{"formula": "NaCl-type ytterbium(II) sulfide", "xc": "LDA", "E_form [eV atom⁻¹]": -2.3, "measured": "formation enthalpy -97.9 kcal/mol, or -2.12 eV/atom (298 K)"}
{"formula": "inverse spinel magnesium thioindate", "sg": "Imma", "xc": "MS2", "E_form [eV atom⁻¹]": -0.9}
{"formula": "Hg₃AsS₄Cl", "sg": "P6₃mc", "xc": "GGA-PBEsol", "E_form [eV atom⁻¹]": -0.3}
{"formula": "Na₂ZnGe₂S₆", "sg": "Cc", "xc": "SCAN", "E_form [eV atom⁻¹]": -0.8}